Simulation summary

Formula & Space group & Case & Theory & Remark & Defect formation energy [eV] \\
\hline
AsB$_3$PSb & No. 8 & neutral antimony vacancy, 36-atom cell, from the pure elements & PBEsol & doubtful: this method may have relaxed the cell to another structure than the given one & 4.35 \\
AsIn$_2$Sb & No. 26 & neutral oxygen in an interstitial position, 32-atom cell, from the pure elements & LDA & doubtful: it includes the strain energy of another functional's geometry & -1.27 \\
Cd$_3$Hg$_2$Te$_5$ & No. 8 & neutral cadmium vacancy (site 2 of 3), 30-atom cell, from the pure elements & BLYP+D3(BJ) & doubtful: it includes the strain energy of another functional's geometry & 1.95 \\
strontium aluminum niobate (Sr$_2$AlNbO$_6$) & No. 87 & neutral strontium vacancy, 40-atom cell, from the pure elements & PBEsol & - & 8.64 \\
Ba$_2$Ga$_6$PdPt & No. 166 & neutral palladium vacancy, 40-atom cell, from the pure elements & HSE06 & doubtful: it includes the strain energy of another functional's geometry & 2.04 \\
Ba$_2$InO$_6$Os & No. 225 & neutral barium on the indium site, 40-atom cell, from the pure elements & AM05 & not the ground state; doubtful: it includes the strain energy of another functional's geometry & -0.25 \\
Ag$_2$RaS$_4$Sn & No. 23 & neutral tin on the sulfur site, 32-atom cell, from the pure elements & PET-MAD-S 1.6 (machine-learned potential) & - & 3.05 \\
La2Pt4AlSi3 & C222 & neutral Pt vacancy (site 3 of 3), 30-atom cell, from the pure elements & SevenNet-l3i5 (machine-learned potential) & - & 2.78 \\